Computed values

Crystal; Space group; System; Method; Remark; Result
MgRuNiGa; F-43m, cubic; -; r2SCAN meta-GGA; -; cell length a 5.959 angstrom
Hg2SiTe4; I-42m, tetragonal; neutral Hg vacancy defect, relative to the pure elements, supercell of 35 atoms; r2SCAN meta-GGA; doubtful; formation energy 1.7 eV
(11-20) NbInS2 surface; P-6m2, hexagonal; 8.2-Å-thick slab; DFT (PBEsol); -; surface energy γ 1.3 J m-2
Mo2GaC MAX phase; P63/mmc; Cl substituting for C, 1 in 8; HSE06 hybrid DFT; doubtful: it includes the strain energy of another functional's geometry; substitution energy 3.1 eV
AgSO4; P-1; neutral O interstitial, 36-atom cell, from the pure elements; HSE06 hybrid DFT; doubtful: it includes the strain energy of another functional's geometry; formation energy 1.6 eV
Sr2In2Al; C2/m, monoclinic; -; MACE-MPA-0 (machine-learned potential); -; average volume per atom 31 A^3/atom
V3Rh7; C2/m, monoclinic; -; vdW-DF3-opt2; -; density of states within about 0.2 eV of the Fermi energy 0.853 states/eV per atom
Zr10FeSb5; C2, monoclinic; neutral Zr vacancy defect (15-fold site), 32-atom simulation cell; DFT (PBEsol); -; "density of states within about 0.4 eV of the Fermi energy 0.897 states/eV per atom; spin polarization P close to the Fermi level 0.62 %; total magnetization of the cell 2.638 Bohr magnetons; largest atomic spin magnetic moment 1.717 Bohr magnetons"
Ta4CoSi; I422; -; MACE-MPA-0 (machine-learned potential); -; bulk elastic modulus 243 GPa
Ca2Pd6Sb3; P31m, trigonal; In at the Sb position, 1 in every 9 substituted; r²SCAN+SOC; -; density of states within about 0.4 eV of the Fermi energy 0.393 states/eV per atom
Hf3TiPd2; P4mm, tetragonal; neutral Pd vacancy defect (13-fold site), 24-atom simulation cell; r2SCAN meta-GGA; -; density of states within about 0.4 eV of the Fermi energy 0.757 states/eV per atom
ZrTa2C3; C2/c, monoclinic; -; TM; -; theoretical energy gap 0.0 eV